DFT results

near-interfacial V_O in an amorphous La$_{2}$O$_{3}$/HfO$_{2}$ bilayer, both layers amorphous, a-HfO$_{2}$ side, 1.3 Å from interface 1, local coordination 3 Hf + 1 La by HSE06 (remark: one site in one model; a metastable level; the glass itself may hold the carrier; this method missed its lab check) -> vertical CTL (0 → -1) referenced to the VBM of a-La$_{2}$O$_{3}$ 4.95 eV, reorganization energy in the final charge state, q = 0 → -1 0.75 eV, vertical CTL (-1 → 0) referenced to the VBM of a-La$_{2}$O$_{3}$ 3.36 eV, reorganization energy in the final charge state, q = -1 → 0 0.84 eV, ΔQ (0/-1) 3.7 amu^½ Å